Calculated properties

According to r2SCAN+rVV10, silicon potassium boron sodium oxide glass (K/(Si+K+B+Na) = 0.3, B/(Si+K+B+Na) = 0.08, Na/(Si+K+B+Na) = 0.08) (remark: a learned potential made the glass) has a bond length averaged over all bonds of 2.183 Å and a formation energy per atom of -2.74 eV per atom.
At the r2SCAN with HSE06's shift level, BCaAlON glass (27.9 at.% B, 17.8 at.% Ca, 2.4 at.% Al, 29 at.% O and 22.8 at.% N) (remark: a learned potential made the glass) shows a calculated optical band gap Eg from the Tauc plot of 4.72 eV and a refractive index at 633 nm of 1.790.
According to r2SCAN with HSE06's shift, Si₀.₃₅₃B₀.₁₇₆N₀.₄₇₁:H glass (15 at.% H, density 2.541 g/cm³) (remark: a learned potential made the glass; this method failed a lab check: refractive index) has a refractive index at 633 nm of 2.273.
According to r2SCAN with HSE06's shift, amorphous B50N45Si5 at 3.477 g/cm³ (remark: a learned potential made the glass; this method failed a lab check: refractive index) has a refractive index at 633 nm of 2.414.
At the r2SCAN with HSE06's shift level, Te-As glass (42 at.% As, balance Te) (remark: a learned potential made the glass) shows a refractive index at 1550 nm of 4.559.
At the r2SCAN with HSE06's shift level, silicon yttrium aluminum oxide glass (Y/(Si+Y+Al) = 0.36, Al/(Si+Y+Al) = 0.24) (remark: a learned potential made the glass) shows a calculated optical band gap Eg from the Tauc plot of 6.32 eV and a refractive index at 633 nm of 1.727.
According to r2SCAN with HSE06's shift, SiMgON glass (33.2 at.% Si, 2.9 at.% Mg, 53 at.% O and 10.9 at.% N) (remark: a learned potential made the glass) has a calculated optical band gap Eg from the Tauc plot of 6.06 eV and a refractive index at 633 nm of 1.578.
At the r2SCAN with HSE06's shift level, lead bismuth barium oxide glass (Bi/(Pb+Bi+Ba) = 0.4, Ba/(Pb+Bi+Ba) = 0.1) (remark: a learned potential made the glass) shows a calculated optical band gap Eg from the Tauc plot of 2.72 eV and a refractive index at 633 nm of 2.329.
At the r²SCAN level, Se-In-Ge-As glass (20 at.% In, 10 at.% Ge and 6 at.% As, balance Se) (remark: a learned potential made the glass) shows a static dielectric constant ε0 of 14.2.
At the r2SCAN with HSE06's shift level, zinc hafnium oxide glass (Zn₀.₇₉Hf₀.₂₁O₁.₂₁) (remark: a learned potential made the glass) shows a refractive index at 633 nm of 2.034.
At the r2SCAN with HSE06's shift level, zinc gallium tungsten oxide glass (Ga/(Zn+Ga+W) = 0.2, W/(Zn+Ga+W) = 0.2) (remark: a learned potential made the glass) shows a calculated optical band gap Eg from the Tauc plot of 3.59 eV and a refractive index at 633 nm of 1.996.
According to r2SCAN with HSE06's shift, B-N-C glass (30 at.% N and 8 at.% C, balance B, density 2.645 g/cm³) (remark: a learned potential made the glass; this method failed a lab check: refractive index) has a refractive index at 633 nm of 2.923.
According to r2SCAN with HSE06's shift, aluminum tantalum oxide glass (Ta/(Al+Ta) = 0.4) (remark: a learned potential made the glass) has a calculated optical band gap Eg from the Tauc plot of 5.00 eV and a refractive index at 633 nm of 1.844.
At the r²SCAN level, zinc germanium tungsten aluminum oxide glass (Ge/(Zn+Ge+W+Al) = 0.22, W/(Zn+Ge+W+Al) = 0.17, Al/(Zn+Ge+W+Al) = 0.11) (remark: a learned potential made the glass) shows a static dielectric constant ε0 of 12.3.
According to r2SCAN+rVV10, Ge-S-Se-Si glass (34 at.% S, 24 at.% Se and 8 at.% Si, balance Ge) (remark: a learned potential made the glass) has a density of 3.547 g/cm3, an E of 21.3 GPa, an average coordination number of 2.82, a bond length averaged over all bonds of 2.349 Å and a formation energy per atom of -0.279 eV per atom.
At the r2SCAN+rVV10 level, silicon lithium oxide glass (Si₀.₉₅Li₀.₀₅O₁.₉₂₅) (remark: a learned potential made the glass) shows a density of 2.250 g/cm3, an E of 67.4 GPa, a mean coordination of the cations of 3.98, a bond length averaged over all bonds of 1.636 Å and a formation energy per atom of -2.95 eV per atom.
At the r2SCAN+rVV10 level, SiBCN glass (atomic ratio Si:B:C:N = 5:26:45:24, density 2.987 g/cm³) (remark: a learned potential made the glass) shows an E of 449 GPa, an average coordination number of 3.57, a bond length averaged over all bonds of 1.554 Å, a formation energy per atom of -0.0402 eV per atom and a hydrostatic stress (compression positive) of 10 GPa.
At the r²SCAN level, amorphous Co50Fe26B15Ta9 (remark: a learned potential made the glass) shows a density of 9.395 g/cm3, an average coordination number of 12.2, a bond length averaged over all bonds of 2.496 Å and a formation energy per atom of 0.0170 eV per atom.
At the r²SCAN level, amorphous Sb30As15Te31S24 (remark: a learned potential made the glass) shows a static dielectric constant ε0 of 32.2.
According to r2SCAN+D3, Te-As-Ge-Si glass (27 at.% As, 18 at.% Ge and 10 at.% Si, balance Te) (remark: a learned potential made the glass) has a formation energy per atom of 0.0742 eV per atom.
At the r2SCAN with HSE06's shift level, Ge-Te-S glass (36 at.% Te and 14 at.% S, balance Ge) (remark: a learned potential made the glass) shows a refractive index at 1550 nm of 4.440.
According to r2SCAN+rVV10, zinc germanium tungsten tin oxide glass (Ge/(Zn+Ge+W+Sn) = 0.21, W/(Zn+Ge+W+Sn) = 0.2, Sn/(Zn+Ge+W+Sn) = 0.05) (remark: a learned potential made the glass) has a density of 5.530 g/cm3, an E of 66.1 GPa, a mean coordination of the cations of 4.51, a bond length averaged over all bonds of 1.912 Å and a formation energy per atom of -1.83 eV per atom.
According to r²SCAN, a-Zr0.37La0.36Hf0.27O1.56N0.173 (remark: a learned potential made the glass) has a static dielectric constant ε0 of 22.9.
According to r2SCAN+rVV10, bismuth lead barium oxide glass (Pb/(Bi+Pb+Ba) = 0.36, Ba/(Bi+Pb+Ba) = 0.2) (remark: a learned potential made the glass) has a density of 7.289 g/cm3, an E of 28.3 GPa, a mean coordination of the cations of 4.43, a bond length averaged over all bonds of 2.368 Å and a formation energy per atom of -1.55 eV per atom.